We ran DFT-r2SCAN on Ca3InGa2 [P4/mmm, No. 123] and found that its imaginary part of the interband dielectric function at 0.5 eV is 12, its imaginary part of the interband dielectric function at 0.75 eV is 11, its imaginary part of the interband dielectric function at 1 eV is 15, its imaginary part of the interband dielectric function at 1.25 eV is 17, its imaginary part of the interband dielectric function at 1.5 eV is 19 and its imaginary part of the interband dielectric function at 2 eV is 11.
We ran DFT-r2SCAN on SrAgO2 [P4/mmm, No. 123] and found that its imaginary part of the interband dielectric function at 0.5 eV is 0.00, its imaginary part of the interband dielectric function at 0.75 eV is 0.00, its imaginary part of the interband dielectric function at 1 eV is 0.00, its imaginary part of the interband dielectric function at 1.25 eV is 0.06, its imaginary part of the interband dielectric function at 1.5 eV is 0.27 and its imaginary part of the interband dielectric function at 2 eV is 0.50.
When TiRhPd [P63/mmc] is calculated with DFT-r2SCAN, the imaginary part of the interband dielectric function at 0.5 eV is 28, the imaginary part of the interband dielectric function at 0.75 eV is 20, the imaginary part of the interband dielectric function at 1 eV is 23, the imaginary part of the interband dielectric function at 1.25 eV is 25, the imaginary part of the interband dielectric function at 1.5 eV is 29 and the imaginary part of the interband dielectric function at 2 eV is 42.
When ScZrTiAl [P4/nmm, No. 129] is calculated with DFT-r2SCAN, the imaginary part of the interband dielectric function at 0.5 eV is 83, the imaginary part of the interband dielectric function at 0.75 eV is 65, the imaginary part of the interband dielectric function at 1 eV is 40, the imaginary part of the interband dielectric function at 1.25 eV is 32, the imaginary part of the interband dielectric function at 1.5 eV is 26 and the imaginary part of the interband dielectric function at 2 eV is 27.
We ran DFT-r2SCAN on SrRhGa3 [I4mm, No. 107] and found that its imaginary part of the interband dielectric function at 3 eV is 6.4 and its imaginary part of the interband dielectric function at 5 eV is 5.4.
We ran DFT-r2SCAN on Sc3PdAu2 [P4/mmm, No. 123] and found that its imaginary part of the interband dielectric function at 0.5 eV is 63, its imaginary part of the interband dielectric function at 0.75 eV is 25, its imaginary part of the interband dielectric function at 1 eV is 11, its imaginary part of the interband dielectric function at 1.25 eV is 5.5, its imaginary part of the interband dielectric function at 1.5 eV is 5.0 and its imaginary part of the interband dielectric function at 2 eV is 4.5.
We ran DFT-r2SCAN on RhZnGe [P4/nmm, No. 129] and found that its imaginary part of the interband dielectric function at 0.5 eV is 42, its imaginary part of the interband dielectric function at 0.75 eV is 22, its imaginary part of the interband dielectric function at 1 eV is 30, its imaginary part of the interband dielectric function at 1.25 eV is 24, its imaginary part of the interband dielectric function at 1.5 eV is 14 and its imaginary part of the interband dielectric function at 2 eV is 8.3.
We ran DFT-r2SCAN on TaV2 [P63/mmc, No. 194] and found that its imaginary part of the interband dielectric function at 3 eV is 19 and its imaginary part of the interband dielectric function at 5 eV is 16.
When Mg4IrBi [C2/c, No. 15] is calculated with DFT-r2SCAN, the imaginary part of the interband dielectric function at 0.5 eV is 36, the imaginary part of the interband dielectric function at 0.75 eV is 22, the imaginary part of the interband dielectric function at 1 eV is 18, the imaginary part of the interband dielectric function at 1.25 eV is 15, the imaginary part of the interband dielectric function at 1.5 eV is 19 and the imaginary part of the interband dielectric function at 2 eV is 15.
When Th2Al [I4/mcm, No. 140] is calculated with DFT-r2SCAN, the imaginary part of the interband dielectric function at 0.5 eV is 119, the imaginary part of the interband dielectric function at 0.75 eV is 92, the imaginary part of the interband dielectric function at 1 eV is 79, the imaginary part of the interband dielectric function at 1.25 eV is 61, the imaginary part of the interband dielectric function at 1.5 eV is 42 and the imaginary part of the interband dielectric function at 2 eV is 28.
We ran DFT-r2SCAN on YZr8 [I4/mmm, No. 139] and found that its imaginary part of the interband dielectric function at 0.5 eV is 61, its imaginary part of the interband dielectric function at 0.75 eV is 39, its imaginary part of the interband dielectric function at 1 eV is 33, its imaginary part of the interband dielectric function at 1.25 eV is 30, its imaginary part of the interband dielectric function at 1.5 eV is 24 and its imaginary part of the interband dielectric function at 2 eV is 17.
When ErRhGa [Pnma, No. 62] is calculated with DFT-r2SCAN, the imaginary part of the interband dielectric function at 3 eV is 17 and the imaginary part of the interband dielectric function at 5 eV is 7.1.
When Ti2Ni2Pd2InAl [P-4m2, No. 115] is calculated with DFT-r2SCAN, the imaginary part of the interband dielectric function at 0.5 eV is 56, the imaginary part of the interband dielectric function at 0.75 eV is 44, the imaginary part of the interband dielectric function at 1 eV is 29, the imaginary part of the interband dielectric function at 1.25 eV is 18, the imaginary part of the interband dielectric function at 1.5 eV is 17 and the imaginary part of the interband dielectric function at 2 eV is 18.
When ZrCo6Ge6 [P6/mmm, No. 191] is calculated with DFT-r2SCAN, the imaginary part of the interband dielectric function at 0.5 eV is 47, the imaginary part of the interband dielectric function at 0.75 eV is 34, the imaginary part of the interband dielectric function at 1 eV is 29, the imaginary part of the interband dielectric function at 1.25 eV is 33, the imaginary part of the interband dielectric function at 1.5 eV is 18 and the imaginary part of the interband dielectric function at 2 eV is 17.
When Ba3Pd3Zn8 [Immm] is calculated with DFT-r2SCAN, the imaginary part of the interband dielectric function at 0.5 eV is 80, the imaginary part of the interband dielectric function at 0.75 eV is 49, the imaginary part of the interband dielectric function at 1 eV is 31, the imaginary part of the interband dielectric function at 1.25 eV is 20, the imaginary part of the interband dielectric function at 1.5 eV is 20 and the imaginary part of the interband dielectric function at 2 eV is 11.
When Au6Al2Ge [C2/m, No. 12] is calculated with DFT-r2SCAN, the imaginary part of the interband dielectric function at 3 eV is 9.8 and the imaginary part of the interband dielectric function at 5 eV is 5.3.